At the DFT (PBE) level, the (110) face of Ta2MoCo (Fm-3m) (4.5 Å thick film) shows an electron work function of 4.36 eV.
According to DFT (PBEsol), the (11-20) face of InAlS3 (R3c) (6.4 Å thick film) has a theoretical bandgap of 1.17 eV.